| Crystal | Space group | Functional | Bulk resistivity at room temperature [uOhm cm] | expt. |
|---|---|---|---|---|
| RhTh2N2 | No. 139 | DFT-r2SCAN | 14.7 | - |
| KAu2 | No. 227 | DFT-r2SCAN | 23.4 | - |
| FeB-type TiSi | - | DFT-r2SCAN | 20.9 | resistivity 63 μΩ cm (298 K) |
| ThBiPo | No. 129 | DFT-r2SCAN | 26.9 | - |